Calculated properties

When MgZn5O6 (P31m) (carriers: electrons) is calculated with PBEsol, with HSE06's band energies, the thermopower magnitude at an electron density of 10¹⁸ cm⁻³ from the same model is 290 μV/K and the electron density-of-states effective mass (HSE06) is 0.28 mₑ.